Simulation summary

Compound	Symmetry	Case	Theory	Vacuum work function [eV]
Al5Ni4Ru(101) slab	P4/m	10.7 Å thick film	SCAN+rVV10	4.64
BC3Sc3	-	(110) surface slab, around 12 Å in thickness, indices relative to the ordered structure's axes, outermost Sc exchanged for Hf	r2SCAN	3.57
Ag5In2Sn2(010) slab	P-1	20.3 Å thick film	HISS	4.10
L12 PuPd3	Pm-3m	(111) surface, 9.3 Å film	PBEsol	4.15